Computed values

InGaS2, Ge incorporated on the Ga sublattice in a sheet, 25% Ge-doped by DFT (r2SCAN) (remark: doubtful) -> electron work function 4.84 eV
InGaAl4P4As2 (space group C2, monoclinic), neutral Al-on-Ga antisite defect, 48-atom supercell, referenced to the pure elements by DFT-PBEsol -> ΔEf -0.34 eV
ZnO (space group F-43m), neutral Zn vacancy, 32-atom cell, Zn-rich by DFT-PBE -> ΔEf 5.25 eV
(110) GaAlN2 surface (space group P4/mmm, tetragonal), 4.1 Å thick film by DFT-PBEsol -> conduction band minimum below the vacuum level 3.36 eV